Computed values

rev-vdW-DF2 gives atomic Cl adsorbed on Si-terminated NbSi2(10-12) precovered with 16.9 Nb per nm² (1.53 nm² cell) (remark: the surface itself rearranges; the layer rearranges into a lower form than its reference; an adsorbed state may be short-lived; the layer is metastable) a shortest adsorbate-to-substrate Cl–Nb bond distance of 2.52 Å.